Formula	Symmetry	Case	Method	Remark	Result
LuCo3Be2	P6/mmm	-	r2SCAN	-	bulk modulus 140 GPa
YZrB4	P6/mmm	(0001) surface	r2SCAN	-	surface energy 2.84 J/m2
ThPt2Ge2	P4/nmm	-	r2SCAN	-	ratio of the second-greatest to the greatest of the three principal plasma energies 1; share of sunlight that a flat surface absorbs 47 %; transmittance of daylight through a film 10 nm thick 29 %; plasmonic quality −ε1/ε2 at 633 nm 0.00; reflectance at 633 nm 49 %; contrast of the reflectance between polarisations at 633 nm 1 points
CaZn2N2	P-3m1	-	r2SCAN	-	volume 12.3 Å³/atom
Nd2Ti2O5S2	I4/mmm	-	r2SCAN+rVV10	4f moments left out	net moment 0.00 μB/atom
Ge3As2P	C2/m	-	Boltzmann equation in r2SCAN+rVV10	-	share of the lattice thermal conductivity that is tunnelling between modes at 300 K by the Boltzmann equation in r2SCAN 0.00 %; ratio of the best direction's lattice thermal conductivity to the worst's at 300 K by the Boltzmann equation in r2SCAN 14.00; lattice thermal conductivity in its worst direction at 300 K by the Boltzmann equation in r2SCAN 2.40 W/(m K); mean width of the phonons, as a share of their frequency, at 300 K by the Boltzmann equation in r2SCAN 0.40 %; mean lattice thermal conductivity in r2SCAN with dispersion forces at 300 K 16.73 W/(m K)
ordered Mg0.5Zn0.5SiP2	I-4	-	r2SCANh	-	electronic permittivity 8.17; lowest optical vibration at Γ 116 cm⁻¹; highest vibration at Γ, with the longitudinal shift 522 cm⁻¹
pyrite-type RhSe2	Pa-3	(211) surface	r2SCAN	-	surface energy 0.51 J/m2
Ga6Se7	P21/m	-	HSE06, with r2SCAN's spin-orbit correction	-	computed band gap in the photodiode 1.28 eV
Ga5As3Se3	Cm	-	r2SCAN	-	density 5.13 g/cm³; energy above competing phases 14 meV/atom; cohesive energy 3.32 eV/atom
BaRh2Ge2	I4/mmm	-	r2SCAN	-	bulk modulus 71 GPa
Y3MgAl	Cmcm	-	r2SCAN	-	width of the hyperbolic range of photon energy 0.00 eV; chroma C* 1; lightness L* 77.8; redness a* 0.00; yellowness b* 1; least plasma energy over polarisations 1.15 eV
Pb2SnO4	P42/mbc	-	AMSET without the carriers' screening of phonons (r2SCAN's bands fitted to HSE06's, with spin-orbit coupling)	-	mobility of electrons at 900 K by AMSET 5 cm²/(V s); peak power factor with electrons at 900 K by AMSET 3.5 μW/(cm K²); Seebeck coefficient with 10¹⁹ electrons per cm³ at 900 K by AMSET -358 μV/K; peak figure of merit with electrons at 900 K for an assumed lattice 0.21; mobility of electrons at 900 K by AMSET along the second-best axis 4 cm²/(V s); rate at which polar phonons scatter electrons in the pure crystal at 900 K 444.2 per ps
CaNb2O4	Pbcm	-	PBE0	-	computed least direct gap 3.10 eV; computed band gap with spin-orbit coupling 2.83 eV; density 5.51 g/cm³; energy above competing phases 18 meV/atom
BiSbS3	Pnma	-	HSE06, with r2SCAN's spin-orbit correction	-	computed band gap in the photodiode 1.31 eV
tetragonal Zn2TiO4	-	-	Meep, on r2SCAN+rVV10 with the gap of HSE06	-	efficiency of a flat lens's zone at 532 nm 36.5 %
LiGaSi2O6 clinopyroxene	C2/c	-	HSE06	-	computed band gap 6.59 eV
MgNi4O8	R3m	-	r2SCAN+U	-	volume 10.2 Å³/atom
Sc3Ni2	R-3	-	r2SCAN	-	net moment 0.00 μB/atom
chalcopyrite MgSnAs2	I-42d	(100) surface	r2SCAN	-	surface energy 0.74 J/m2
Ca2N	R-3m	-	rev-vdW-DF2	-	computed band gap 0.00 eV
HfTa2Te6	C2/m	-	optB86b-vdW	-	computed band gap 0.00 eV
MgCd2S3	Imm2	-	AMSET without the carriers' screening of phonons (r2SCAN's bands fitted to HSE06's, with spin-orbit coupling)	-	share of polar phonons in the pure crystal's scattering of holes at 600 K 92 %; ratio of the best axis's peak power factor with holes at 600 K by AMSET to the worst axis's at that doping 1.3; peak power factor with holes at 600 K by AMSET along the best axis 13.8 μW/(cm K²); conductivity with 10¹⁹ holes per cm³ at 600 K by AMSET 7 S/cm; mobility with 10¹⁹ holes per cm³ at 600 K by AMSET 4 cm²/(V s)
GdTaB4	P6/mmm	-	r2SCAN	-	volume 10.5 Å³/atom